{"compound": "a Si dangling bond (backed by two C and one N) near the interface of nitrided SiO2 on 4H-SiC(11-20)", "system": "0.6 Å into the 4H-SiC from interface 1, total charge 0, reaction: Si-H → bare Si + H on a nearby anion", "method": "r2SCAN + transition-state theory with a kT/h prefactor", "remark": "one path at one site in one model; the products have a lower arrangement; the same calculation in HSE06 missed its lab check", "common logarithm of the zero-point-corrected back-reaction rate in s⁻¹ at 125 °C": 6.6, "common logarithm of the zero-point-corrected back-reaction rate in s⁻¹ at 400 °C": 9.4}
{"compound": "threefold-coordinated Si with two O and one Si neighbours and an unpaired dangling bond, near the SiO₂/Si(110) interface", "system": "1.4 Å into the amorphous SiO2 from interface 1, total charge 0, reaction: Si• + H2O → Si-OH + H", "method": "RPBE + transition-state theory with a kT/h prefactor", "remark": "one path at one site in one model; the released atom ends up bonded, not free; an end point may not be fully relaxed; more than one step, with one saddle converged; not checked against measurements", "common logarithm of the zero-point-corrected back-reaction rate in s⁻¹ at 125 °C": 1.2, "common logarithm of the zero-point-corrected back-reaction rate in s⁻¹ at 400 °C": 6.2}
{"compound": "near-interfacial V_O in model 2 of an amorphous SiO₂/InGaZnO₄ bilayer, both layers amorphous", "system": "6.4 Å into the amorphous InGaZnO4 from interface 2, total charge 0, reaction: the O vacancy + H2 → 2 H on its cations", "method": "RPBE + transition-state theory with a kT/h prefactor", "remark": "one path at one site in one model; not checked against measurements", "common logarithm of the zero-point-corrected back-reaction rate in s⁻¹ at 125 °C": 0.7, "common logarithm of the zero-point-corrected back-reaction rate in s⁻¹ at 400 °C": 5.9}